Simulation summary

Compound, Case, Method, Remark, Result
O_i in a-In-Ga-Zn-O (In:Ga:Zn = 2:1:1), "EF − E_CBM = 0, Δμ = 0 with respect to ½O2", DFT-HSE06, "a learned potential made the glass; not checked against measurements, and a related check on crystals missed", site-to-site variation (standard deviation) of ΔHf for the defect with charge -2 0.34 eV
ruthenium thermal ALD on the Ru(10-11) surface by alternating Ru(CHD)(CO)3 and CH3OH pulses, "doses: 10 Pa for 2 s then 100 Pa for 10 s, with 5 s purges, chd: 1,3-cyclohexadiene", a mean-field microkinetic model on r²SCAN+rVV10//rev-vdW-DF2 (worse than guessing on published processes), "this model missed its lab check; the precursor already loosens a ligand as it lands; the model has no sink for the precursor's carbon, so any that stays limits growth; unlimited, CVD-like growth from an endless supply of gas, with solid C favoured; not yet steady", net per-cycle Ru growth at 200 °C 140 atoms/nm²; net per-cycle Ru growth at 300 °C 130 atoms/nm²; net per-cycle Ru growth at 400 °C 4500 atoms/nm²
HfO2/SiO2 on Si(001), Hf atom (bonded to 5 O at 1.98 to 2.25 Å; 2.0 Å from the defect's centre; 2.7 Å into the amorphous HfO2 from the SiO2/HfO2 interface nearest the channel's upper face) at an O vacancy (charge 0; 3.5 Å into the amorphous HfO2 from the SiO2/HfO2 interface nearest the channel's upper face) in a stack, PBEsol ΔSCF on HSE06 geometries, "atoms' shifts narrowly missed their lab check; one small model of the interface; without the defect, a final state kept from drawing electrons into an empty level; a final state kept from drawing electrons into an empty level; the frozen core made Hf's shifts 21% too large in test molecules", defect-induced shift in the Hf 4f binding energy of the same atom -0.57 eV; initial-state component of the Hf 4f CLS vs. the same atom in the defect-free cell -0.16 eV; final-state (screening) contribution to the Hf 4f binding energy shift relative to the same atom in the defect-free structure -0.41 eV
diamond-cubic Ge, "vanadium interstitial defect, at the measured lattice, charge +1, spin 2, about Td symmetry, nucleus: V with 10 Ge at 2.57 to 2.87 Å, part of the defect and with the most spin", r²SCAN on HSE06 geometries, not checked against measurements; a mean over unlike nuclei or directions, CQ(⁵¹V) 0.00 MHz
a-InGaZnO (In:Ga:Zn = 2:1:2), "O atom (bonded to 2 In and 1 Zn; 2.52 Å from the defect) at an O vacancy holding one H (charge -1; as H on metal; the missing O was bonded to 3 In and 1 Ga; nearest metals Ga at 1.8 Å, In at 2.2 Å, In at 2.4 Å, In at 2.5 Å and Ga at 3.4 Å)", LAK on r²SCAN geometries, "such values missed their lab check; a learned potential made the glass; it may ionize in a larger cell; metals trap two of the electrons, and in HSE06 such forms are almost never as stable as charge +1", ¹⁷O quadrupolar coupling constant C_Q 3.94 MHz
"Cl-substituted H/4H-SiC(000-1) (one H atop each outermost C, 9.2 H per nm² replaced)", "periodic surface cell, 0.98 nm² in area", r²SCAN+rVV10, "a rebuilt layer, which a real surface needn't reach; on the hexagonally stacked one of this polytype's two terraces; this method missed its lab check on level shifts", highest occupied energy level in the top half of the slab with respect to vacuum -5.61 eV; local LUMO energy in the slab's upper half (vacuum level as zero) -3.87 eV
a-InGaZnO (In:Ga:Zn = 1:1:2), "O atom (neighbours Ga at 1.88 Å (which has 4 O), Zn at 1.94 Å (4 O), Zn at 2.03 Å (5 O), In at 2.26 Å (5 O)), defect-free, melt-quenched sample 6, broadened by 1 eV, energy scale aligned to the experimental peak of ZnO", r²SCAN with a full core hole, such values missed their lab check; a learned potential made the glass, "O K-edge absorption onset at a cross section of 0.25 Mb 532.22 eV; O K-edge XAS intensity-weighted average energy (IWAE, 528–548 eV) 538.76 eV; O K-edge XAS peak position (1st of 4 peaks) 535.1 eV; photon energy of O K-edge absorption peak 2 of 4 536.7 eV; hν at O K-edge XAS peak 3 of 4 538.6 eV; 4th peak energy in O K-XANES (of 4 peaks) 542.9 eV"
OH-terminated amorphous InGaZnO4 (6.9 OH nm⁻²), "band of the symmetric C-H stretch of CH3 bonded to Si (the lower in wavenumber of 2 such; one mode per cell) at the reacting site after the step O-H* + O-SiMe2(NMe2)* → (O)2SiMe2* + HNMe2 (earlier: SiMe2(NMe2)2 binds at O-H and loses NMe2 as HNMe2), computational cell 1.2 nm² in area", rev-vdW-DF2, "one small patch, and a learned potential made the glass; the product may have lower forms", bond length averaged over the stretching bonds 1.106 Å
"Ce-doped MgZnO2 (Pmc2₁), 6.25% Ce_Mg, 1.3×10²¹ cm⁻³", "ordered-alloy model without spin-orbit coupling, periodic arrangement of neutral dopant atoms, undoped bulk r2SCAN cell dimensions", HSE06 on r²SCAN geometries, this method missed its lab check, calculated ΔEg on doping (host-like band edges) -0.107 eV
decomposition of surface-bound CH3NC(CH3)O to surface-bound CH3C(O)NCH2 and hydrogen adatom on Cu(111), -, RPBE//rev-vdW-DF2, not checked against measurements, ΔE_rxn (species adsorbed separately) 1.02 eV
amorphous In-Zn oxide (In:Zn = 5:1), "O atom (bonded to 3 In and 1 Zn at 1.99 to 2.22 Å), defect-free, quenched sample 5", LAK on r²SCAN geometries, such values missed their lab check; a learned potential made the glass, ¹⁷O quadrupolar coupling constant C_Q -1.01 MHz
A-La2O3, "F_O–Sr_La complex, net charge 0, on the oxygen lattice site with 6 O–La bonds of 2.73 Å", DFT-r2SCAN, -, "net atomic charge from Bader analysis for one O atom 3.8 Å from the center of the defect -1.38 e; O Bader charge (mean of 2 atoms, 4.1 Å from defect centre) -1.37 e; net atomic charge from Bader analysis for one La atom 4.2 Å from the center of the defect 2.09 e; O Bader charge (mean of 2 atoms, 5.4 Å from defect centre) -1.36 e; net atomic charge from Bader analysis for one O atom 6.4 Å from the center of the defect -1.36 e"